The (Zn(Ga) + Vac(Ga)) complex in wurtzite gallium mononitride (space group P6_3mc) (total magnetic moment 2 μB for q = 0 and 3 μB for q = -1, metastable configuration at q = 0) was studied in HISS (remark: the same atoms are lower as another defect; may be a broken-symmetry spin state; the spin is unsure; the carrier changes its orbital on the way; such barriers missed their lab check, and real ones can be far lower), where its Marcus capture barrier (hole capture at charge -1) equals 0.31 eV. the reaction SiH2I2* → SiH2I* + I* on Si-terminated C54-TiSi2(111) precovered with 3.7 N(CH3)2 per nm² (1.36 nm² cell) was studied in RPBE//rev-vdW-DF2 (remark: the layer rearranges into a higher form than its reference, and a lower one may exist), where its reverse activation barrier from the separately adsorbed products equals 0.89 eV. Pd_2/ZrN(100) (clean surface) (lowest-lying isomer found, unreacted with the support) was studied in r²SCAN+rVV10 (remark: this method missed its lab check; this method wrongly makes the bulk metal magnetic), where its energy per atom relative to the bulk metal equals 0.72 eV. Within rev-vdW-DF2//r²SCAN+rVV10, the reaction Sc* + 3 F* + 2 CH3COOH(g) → Sc vacancy + ScF(CH3COO)2(g) + 2 HF(g) at a top Sc atom (originally bonded to 5 F) on 5-fold site on the ScF3(100) surface (simulation cell with a 1.62 nm² cross-section parallel to the surface) (remark: r2SCAN+rVV10 missed its lab check on which materials etch; includes a rearrangement of the surface; the vacancy's form may be peculiar to r2SCAN+rVV10) is found to have an overall reaction energy per atom removed of 4.56 eV. The point defect Co(La) in A-type lanthanum sesquioxide (charge -1, spin 3/2, about C3v symmetry, nucleus: La with 7 O at 2.37 to 2.84 Å, 3.92 Å from the atom with the most spin, mean of 6 alike) was studied in HSE06, where its net spin on the atom (in its Voronoi cell) equals 0.003 electrons, its net d spin on the atom (in its PAW sphere) equals 0.001 electrons and its net f spin on the atom (in its PAW sphere) equals 0.001 electrons. Ir-doped stepped Ru(10-15) (one dopant atom on the Ru site 2.3 Å below the surface) was studied in BEEF-vdW on rescaled rev-vdW-DF2 geometries (remark: the same calculation in rev-vdW-DF2 missed its lab check on pure metals), where its substitution energy (Ir taken from solid Ir, Ru returned to solid Ru) equals -0.09 eV and its segregation energy (from the like site 3.9 Å deep, negative if this site is favored) equals 0.10 eV. Within r2SCAN, an In atom (bonded to 5 O; 3.90 Å from the defect) at interstitial H (charge +1; as a hydroxyl; nearest metals In at 2.6 Å, In at 2.6 Å, In at 2.7 Å, Zn at 2.8 Å and Zn at 2.9 Å) in amorphous In-Zn-O with In:Zn = 2:1 (remark: not checked against measurements; a learned potential made the glass; without the cell's charged background, about 0.2 eV higher per unit of positive charge; with the core hole its sign may differ) is found to have an initial-state In 1s binding-energy shift (relative to its element's mean in the defect-free film) of -0.28 eV and an initial-state In 1s binding-energy shift (relative to the same atom without the defect) of 0.10 eV. the reaction Al(CH3)3F* + WOF3* → Al(CH3)2F* + WO(CH3)F3* on W(110) was studied in rev-vdW-DF2 (remark: this method puts whole depositions too far uphill; a pose with a barely broken bond is lower; a bond is so stretched that an adsorbate may be little more than its pieces), where its reaction energy (each species adsorbed separately) equals -0.37 eV. an excess Mo atom in non-crystalline TeO2 (εF = Eg/2, referenced to the VBM) was studied in r2SCAN (remark: not checked against measurements; a learned potential made the glass; no lower charge was tried), where its most stable charge state equals 0.00 e. Within ωB97M-V/SMD//B3LYP-D4 with no outer waters, the [WF3(OH)3]²⁻ dianion in the aqueous phase (octahedrally coordinated, triplet spin state) is found to have an intrinsic atomic orbital charge on W of 1.80 e, a mean intrinsic atomic orbital charge per F ligand of -0.70 e, a mean intrinsic atomic orbital charge per hydroxide ligand of -0.57 e, an intrinsic atomic orbital charge on the most positive H of 0.377 e and a spin population on W of 1.82. Within r2SCAN, an O atom (bonded to 2 In and 2 Ga; to 1 In and 2 Ga without the defect; 2.73 Å from the defect) at interstitial H (charge -1; as a hydroxyl; nearest metals Ga at 2.5 Å, In at 2.5 Å, In at 2.9 Å, In at 2.9 Å and Ga at 2.9 Å) in amorphous In-Ga oxide (In:Ga = 2:1) (remark: such values missed their lab check; a learned potential made the glass; metals trap two of the electrons, and in HSE06 such forms are almost never as stable as charge +1; includes a lasting rearrangement of the glass) is found to have a quadrupole coupling C_Q of ¹⁷O of -2.03 MHz and a field-gradient asymmetry η of 0.66. Within PBEsol on r²SCAN geometries, La on W's site in amorphous W39Si23N38 (mean over sites) (remark: not checked against measurements; a learned potential made the glass) is found to have a substitution energy (against bulk La and bulk W) of -0.20 eV. Within r2SCAN, the point defect Ru(i) in gallium aluminum phosphide GaAl3P4 (space group P-43m) (ordered phase of the alloy) (remark: the spin is unsure; a lower state may be missing) is found to have a unpaired electrons (charge +2) of 0.0, a unpaired electrons (charge +1) of 1, a unpaired electrons (charge 0) of 2, a unpaired electrons (charge -2) of 0.0, a local moment on the Ru atom (charge +1, in its PAW sphere) of 0.71 μB and a local moment on the Ru atom (charge 0, in its PAW sphere) of 1.39 μB. An O atom (bonded to 2 In and 2 Ga; 2.99 Å from the defect) at an O vacancy holding two H (charge 0; as two H on metals; the missing O was bonded to 1 In, 1 Ga and 1 Zn; nearest metals Zn at 1.8 Å, Ga at 2.1 Å, In at 2.6 Å, Ga at 3.1 Å and Ga at 3.2 Å) in amorphous multicomponent oxide with In, Ga and Zn cations in a mole ratio of 1:2:1 was studied in r2SCAN (remark: not checked against measurements; a learned potential made the glass; with the core hole its sign may differ), where its initial-state O 1s binding-energy shift (relative to its element's mean in the defect-free film) equals 0.26 eV and its initial-state O 1s binding-energy shift (relative to the same atom without the defect) equals 0.06 eV. Within ωB97M-V/SMD//B3LYP-D4, the intermediate in the aqueous cleavage of the In-N bond of In(NH2)2(NH3)-NHIn(NH2)2(NH3) (a cluster model of InN) by HF2⁻ (3 further explicit waters, etchant at 1 mol/L, a path on which the metal first binds the new group; at this point: with the bond whole and a new group other than water on the metal) is found to have a In-N Wiberg bond order (bond to the leaving group) of 0.41, an intrinsic atomic orbital charge on the central In of 1.46 e and an intrinsic atomic orbital charge on the leaving N of -1.01 e. Within DD-r²SCAN, the (S(Si) + Se(Si)) complex in c-elemental silicon (ground-state configuration in each charge state) is found to have a relaxation volume (charge +2, Fermi level at the valence band top) of 6.3 Å³, a relaxation volume (charge +2, Fermi level at the conduction band bottom) of 0.8 Å³, a slope of the formation energy with tensile biaxial strain in the (001) plane (charge +2, Fermi level at the valence band top) of -49 meV/%, a slope of the formation energy with tensile strain under uniaxial stress along [110] (charge +2, Fermi level at the valence band top, minimum over orientations) of -87 meV/% and a slope of the formation energy with tensile strain under uniaxial stress along [110] (charge +2, Fermi level at the valence band top, maximum over orientations) of 41 meV/%. Within r2SCAN, Mn on the Ni site at the coincidence interface between NiAl(110) and Si-terminated 3C-SiC(111) (substituting for Ni 0.9 Å from the interface plane, one solute atom per 1.16 nm², matched at 10:14 surface cells, rotated by 10.9°, SiC strained by 1.4% and -0.6%) (remark: not checked against measurements; an idealized interface, with no sites tried inside the SiC) is found to have a segregation energy from a substitutional site in bulk NiAl (negative if bound) of -0.63 eV. Within HSE06, Ga_Al near the Al2O3/GaN(0001) interface (Al2O3/GaN interface #1 (Ga-polar, (0001)), 1.7 Å on the amorphous Al2O3 side, bonded to 5 O) (remark: one site in one model; shallow levels aren't counted; includes a wider rearrangement of the stack) is found to have a stable charge across the gap of GaN of 0.00 e. rock salt ZnO with Mn on 4.17% of the cation sites (stress-free, one quasi-random Zn46Mn2O48 cell) was studied in PBEsol (remark: the same calculation in r2SCAN+rVV10 missed its lab check), where its energy relative to the wurtzite phase equals 214.5 meV per formula unit. An O atom (bonded to 2 Ga; to 2 Ga and 1 Zn without the defect; 1.49 Å from the defect) at interstitial H (charge +1; as a hydroxyl; nearest metals Ga at 2.3 Å, Zn at 2.4 Å, Ga at 2.4 Å, Ga at 2.6 Å and Zn at 2.7 Å) in amorphous Ga-Zn-O with Ga:Zn = 1:2 was studied in r2SCAN (remark: not checked against measurements; a learned potential made the glass; without the cell's charged background, about 0.2 eV higher per unit of positive charge; with the core hole its sign may differ), where its initial-state O 1s binding-energy shift (relative to its element's mean in the defect-free film) equals -0.33 eV and its initial-state O 1s binding-energy shift (relative to the same atom without the defect) equals 0.00 eV. heavily doped CdTe (F-43m) with 6.25% substitution of Te by Br ([Br] = 9.0×10²⁰ cm⁻³) (non-SOC calculation, ordered array of charge-neutral dopants, undoped r2SCAN+rVV10 cell parameters) was studied in r2SCAN (remark: the same calculation in HSE06 missed its lab check), where its computed change in the band gap on doping (between the host-like band edges) equals -0.086 eV. a near-interface oxygen vacancy in the Al2O3/As-terminated GaAs(001) stack (located 2.5 Å into the amorphous Al2O3 film from interface 1, the upper As-terminated (001) GaAs surface, bonded to 3 Al atoms) was studied in HSE06 (remark: one site in one model; one charge is only metastable; this method missed its lab check), where its transition level above valence band of GaAs (+1/0) equals -0.69 eV, its transition level below conduction band of GaAs (+1/0) equals 1.94 eV, its transition level above valence band of amorphous Al2O3 (+1/0) equals 3.25 eV and its transition level below conduction band of amorphous Al2O3 (+1/0) equals 2.18 eV. Within PBEsol on rescaled r²SCAN geometries, the V_Ti–Ar complex in pentatitanium trisilicide (space group P6_3/mcm) (energetically most favorable Ti site, Ar adjacent to 5 Ti and 3 Si) (remark: not checked against measurements; includes the vacancy's move to another kind of site) is found to have a binding energy of interstitial Ar to the vacancy (positive if they attract, without zero-point energy) of 0.80 eV and a binding energy of interstitial Ar to the vacancy (positive if they attract, with zero-point energy from r2SCAN) of 0.81 eV. the aqueous cleavage of the Si-N bond of Si(OPO(OH)2)(OH)2-NHSiH3 (a cluster model of nitride in phosphoric acid) by HF with H3PO4 (3 extra explicit H2O, [preassociated etchant] = 1 M, associative mechanism) was studied in LC-ωPBE-D3(BJ)/SMD//B3LYP-D4 (remark: this method missed its lab check), where its Gibbs energy of the third intermediate relative to the separated reactants (adduct, 25 °C) equals -46.4 kJ/mol, its Gibbs energy of the fourth transition state relative to the separated reactants (Si-N breaks, 25 °C) equals -14.3 kJ/mol and its Gibbs energy of the product complex relative to the separated reactants (25 °C) equals -89.0 kJ/mol.